{"formula": "Ca3(BO3)P", "sg": "P63/mmc", "xc": "r²SCAN", "volume [Å³ per atom]": 16.4}
{"formula": "BaCaBiSbO₆", "sg": "P222, #16", "xc": "r²SCAN", "net moment [μB per atom]": 0.00}
{"formula": "orthorhombic bismuth trifluoride", "xc": "an optimally tuned hybrid (PBE-based, with a spin-orbit correction)", "theoretical excess of the least direct gap over the band gap, by the optimally tuned hybrid [eV]": 0.13}
{"formula": "Cu3SiO4", "sg": "I-42m", "xc": "r2SCANh", "band gap by r2SCANh [eV]": 0.76, "excess of the least direct gap over the band gap by r2SCANh [eV]": 0.07}